Computed values

In the lab, Pb0.5Sr0.5TiO3 (alloy) shows an optical gap of 3.55 eV (film).
Q: What does DFT-HSE06 give for the strontium lead titanium oxide SrPbTi2O6 (I-42m)?
A: The calculated E_gap is 3.12 eV.

Q: What does SevenNet-0 (machine-learned potential) give for KCuH2O2 (Pm) (remark: without LO-TO splitting)?
A: The ω_max(Γ) is 3697 cm^-1.

Q: What does MACE-MPA-0 (machine-learned potential) give for SiGe (R-3m)?
A: The lowest optical phonon frequency at Γ (imaginary shown as negative) is 99.66 cm^-1.

Task: estimate the DFT-PBE result for L10 PdAu.
Answer: total-energy difference E − E(ordered P4/nmm) -31.45 meV atom⁻¹